Computed values

compound & system & method & aluminum-27 nuclear quadrupole coupling eQV_zz/h [MHz] & integrated spin magnetization in the atom's Voronoi volume [electrons] \\
\hline
aluminum nitride & Sc$_\text{Al}$-Li$_\text{Al}$ complex, charge -1, spin 1/2, about Cs symmetry, nucleus: Al with 4 N at 1.85 to 1.91 Å, 1.85 Å from the atom with the most spin, mean of 2 alike & PBEsol on HSE06 geometries & 5.18 & 0.000 \\